MACE-MPA-0 (machine-learned potential) run on NbRu2Ti [P4/mmm] finished: K0 = 221 GPa
HSEsol run on Pt2S8SnZr [P2] finished: calculated smallest valence-to-conduction band gap at the same k-point = 2.001 eV
PBE run on TaNb3W4Mo4 [Cm], +1.5% uniaxial strain along [100] finished: longest center-to-vertex distance in the Ta coordination polyhedron = 2.813 Å, average lateral strain = -0.464 %
LDA run on GeO6SiW [P2] finished: volume per atom = 15 Å³/atom
PBE+D3(BJ) run on Mo3S8V [P-6m2], -1.5% biaxial strain in the (0001) plane finished: volume per atom = 17 Å³/atom
PBEsol run on Al12Ta [Im-3] finished: lowest optical phonon frequency at Γ (imaginary shown as negative) = 123.2 1/cm
PET-MAD-S 1.6 (machine-learned potential) run on InGa2AlSe6 [R3], +2.4% biaxial strain in the (0001) plane finished: elastic strain energy = 11.16 meV atom⁻¹, mean in-plane stress (negative in compression) = 3.223 GPa
PBE+D3(BJ) run on B5In3N8 [P3m1] finished: DOS within ~0.4 eV of EF = 0.254 states/eV per atom
SevenNet-0 (machine-learned potential) run on MgMnS2 [R3m] (remark: not the ground state) finished: K0 = 53 GPa
PET-OMat-S (machine-learned potential) run on Bi4Ca2MnSc [P-4m2] finished: volume per atom = 29 Å³/atom
PBEsol run on cubic GaSe8V4 finished: DOS within ~0.4 eV of EF = 0.441 states/eV per atom, spin polarization P close to the Fermi level = -3.87 %, highest spin magnetic moment among all atomic sites = 1.237 μB
HSEsol run on Al6SSe5, two-dimensional crystal finished: calculated energy gap = 2.7 eV